Calculated properties

PET-OMat-S (machine-learned potential) predicts that Zn₃Hg₂S₂Te₃ (R3m) has an elastic stiffness coefficient c44 of 15.32 GPa, a Poisson's ratio from the Hill-averaged bulk and shear moduli of 0.326, a longitudinal sound velocity vl (polycrystalline) of 3.301 km/s, a vt (polycrystal) of 1.677 km/s and a ΘD (elastic) of 183.4 K. PET-MAD-S 1.6 (machine-learned potential) gives Zn₃MgS₃Te (P3m1) an elastic stiffness coefficient c44 of 22.72 GPa, a Poisson's ratio from the Hill-averaged bulk and shear moduli of 0.310, a longitudinal sound velocity vl (polycrystalline) of 4.870 km/s, a vt (polycrystal) of 2.553 km/s and a ΘD (elastic) of 301.1 K. MACE-MPA-0 (machine-learned potential) gives AuTiHf (P4/nmm) an elastic stiffness coefficient c44 of 88.12 GPa, a Poisson's ratio from the Hill-averaged bulk and shear moduli of 0.348, a longitudinal sound velocity vl (polycrystalline) of 4.006 km/s, a vt (polycrystal) of 1.934 km/s and a ΘD (elastic) of 243.6 K. PET-OMAD-S (machine-learned potential) gives ScYSb₂ (R3̄m) an elastic stiffness coefficient c44 of 55.64 GPa, a Poisson's ratio from the Hill-averaged bulk and shear moduli of 0.259, a longitudinal sound velocity vl (polycrystalline) of 4.415 km/s, a vt (polycrystal) of 2.516 km/s and a ΘD (elastic) of 279.4 K.